First-principles data

Crystal  System  Method  Remark  Isotropic ³³S hyperfine constant [MHz]  b(³³S) [A∥ = a + 2b] [MHz]
monoclinic hafnium oxide  S–Ba complex (SO–BaHf), charge -1, spin 1/2, on the O site with 3 Hf at a mean 2.08 Å, about C1 symmetry, nucleus: S with 2 O at 2.31 to 2.54 Å, 3 Hf at 2.45 to 2.71 Å and 1 Ba at 2.97 Å, part of the defect and with the most spin  hybrid DFT (HSE06)  this charge is never the stable one; the isotropic part lacks core polarization  33.3  60.6